Computed values

compound  symmetry  case  method  computed bandgap [eV]
Br6InRb2Tl  Fm-3m, no. 225  -  r2SCAN+rVV10  1.88
CaHfF6  P3  -  hybrid DFT (HSE06)  8.94
Mg3Si2S7  P1  -  HSEsol  4.18
HfS4Se2Zr2  P-3m1, no. 164  -  hybrid DFT (HSE06)  0.86
Li2CaHfO4  I-4m2  -  DFT (PBEsol)  3.89
Na2HgIn3  P3m1  -  DFT (r2SCAN)  0.00
Ba3Cu2F4S2  Cmmm, no. 65  -  hybrid DFT (HSE06)  2.38
Ga4S5Se  Pmm2, no. 25  -  r2SCAN+rVV10  1.25
FeMoO12S3  R-3, no. 148  -  DFT (r2SCAN)  0.26
BiCaIS2  C2/m, no. 12  -  hybrid DFT (HSE06)  2.47
Li2MgSn  F-43m  -  r2SCAN+rVV10  0.00
SrBr2  C2/m  -  hybrid DFT (HSE06)  5.43
H6Mg3Os  Cmc2_1, no. 36  -  hybrid DFT (HSE06)  2.09
AsMg3Sb  P6_3mc, no. 186  -  HSE06+D3  2.05
KLiS  P2_13, no. 198  -  hybrid DFT (HSE06)  3.75
B2BeO4  I-4, no. 82  spin-paired calculation  DFT (r2SCAN)  7.65
RbRuSe2  C2/c, no. 15  -  DFT (r2SCAN)  0.16
BeN2Ti  P6_3mc, no. 186  -  r2SCANh  2.16
CeLaOs4  R-3m, no. 166  -  DFT (r2SCAN)  0.00
Be3CH2  P-62m, no. 189  -  hybrid DFT (HSE06)  2.06
Hf3Ni2Sn3  Amm2, no. 38  -  DFT (PBE)  0.00
LuInS3  P63mc  -  hybrid DFT (HSE06)  2.09
AlCu3Zr2  P6_3/mmc, no. 194  -  DFT (r2SCAN)  0.00
Cl3CsLi2  P-4m2, no. 115  -  hybrid DFT (HSE06)  6.99
CsKPdPo2  Pmmn, no. 59  -  hybrid DFT (HSE06)  0.56
InK2Pt2  Immm, no. 71  -  DFT (r2SCAN)  0.00
AgCsO  Cmcm, no. 63  -  DD-r2SCANH with spin-orbit coupling  3.45
KN4O2Re3  Cm, no. 8  -  hybrid DFT (HSE06)  1.84
AuScSi  F-43m, no. 216  -  hybrid DFT (HSE06)  0.63
Cs2PtAs2  Cmcm  -  HSEsol  1.74
α-Sr3(PO4)2  R-3m  -  DFT (r2SCAN)  6.45
RhSbSe3  Pnma, no. 62  -  hybrid DFT (HSE06)  0.95